DFT results

Calculations on In at the Σ9 (221)[1-10] symmetric tilt grain boundary in bcc Mo (substituting for Mo 0.8 Å from the boundary plane, one solute atom per 0.89 nm²) with r2SCAN meta-GGA (remark: this method missed its lab check) yield a dopant or impurity segregation energy, bulk Mo substitutional site as zero (negative if trapped) of -0.65 eV.